First-principles data

Q: What does transition-state theory on r²SCAN+rVV10 give for a single Al adatom on Ta(110) (remark: this method missed its lab check on barriers)?
A: The jump rate per path along the easiest diffusion direction at 25 °C is 1.4e+06 s⁻¹, the jump rate per path along the easiest diffusion direction at 100 °C is 2.9e+07 s⁻¹, the jump rate per path along the easiest diffusion direction at 250 °C is 9.3e+08 s⁻¹ and the jump rate per path along the easiest diffusion direction at 400 °C is 6.4e+09 s⁻¹.

Task: estimate the transition-state theory on HSE06-D3(BJ)//r²SCAN+rVV10 result for the reaction O-H* + MoCl5 → O-MoCl4* + HCl at a full inhibitor layer of bis(dimethylamino)dimethylsilane (bound by SiMe2(NMe2)2 + H* → SiC4H12N* + C2H7N; 3.1 per nm²), less one molecule per cell, on OH-terminated amorphous Ta2O5 (4.7 OH nm⁻²) (A = 1.27 nm², P = 10 Pa) (remark: not checked against measurements; an unconfirmed saddle; one patch of a glass that a learned potential made; other bonds change too; the slab has a lower form; with estimated vibrations).
Answer: log10 γ (γ = reaction probability per collision) at 400 °C -0.5